According to revTPSS, Ir2AlInO8 (space group P-1) (remark: doubtful: it includes the strain energy of another functional's geometry) has an IrInO4–IrAlO4 mixing energy (P21/c endmembers as reference) of 27.35 meV atom⁻¹.